Computed values

| crystal | space group | system | functional | remark | result |
|---|---|---|---|---|---|
| Be4HgS5 | R3m | - | PET-MAD-S 1.6 (machine-learned potential) | - | bulk modulus 83 GPa |
| ZrMn2O6 | P-31m | under 5 GPa pressure | r²SCAN | not the ground state | largest spin moment on one atom 2.591 μB |
| Rb2CdF2Cl2 | I4/mmm | - | GGA-PBEsol | - | volume 23.4 Å³/atom |
| SrZnInGe2 | Imm2 | - | N12 | - | density of states within about 0.2 eV of the Fermi level 0.336 states/eV per atom |